Calculated properties

At the HSE level, ScZrNi4Al2 (P-6m2) (remark: without LO-TO splitting) shows a top optical phonon of 350 cm-1.